DFT results

Within AM05, Mo4C3Si [Pmm2] is found to have a density of states within about 0.4 eV of the Fermi level of 0.363 states/eV per atom.

In3AlN2P2 [P3m1] was studied in MS-B86bl, where its density of states within about 0.4 eV of the Fermi level equals 0.065 states/eV per atom.

Within PBEsol+SOC, CaMn4Al8 intermetallic [Immm] (remark: not the ground state; doubtful) is found to have a density of states within about 0.4 eV of the Fermi level of 0.753 states/eV per atom.

A Zr-for-Nb substitution (site 3 of 5) in Nb14VSn intermetallic [P4/mmm] (1 in every 28 substituted) was studied in DFT (PBEsol), where its density of states within about 0.4 eV of the Fermi level equals 1.160 states/eV per atom.